Simulation summary

Cu₂PtCa (R3m) (on the lattice of CaNiCu2) was studied in PET-OMat-S (machine-learned potential) (remark: without LO-TO splitting), where its highest optical phonon frequency at Γ equals 274 cm⁻¹.
PbSi₃C₃Sn (Pm) (+2% biaxial strain in the (001) plane, other dimensions held) was studied in r2SCAN, where its computed band gap Eg equals 0.0 eV.
Within HSE06, Mo₂Ta₅ (R3̄m) is found to have a computed band gap Eg of 0.0 eV.
Bi₄Se₃O₄ (Amm2) (-2.4% biaxial strain in the (010) plane) was studied in r2SCAN, where its computed band gap Eg equals 0.8 eV.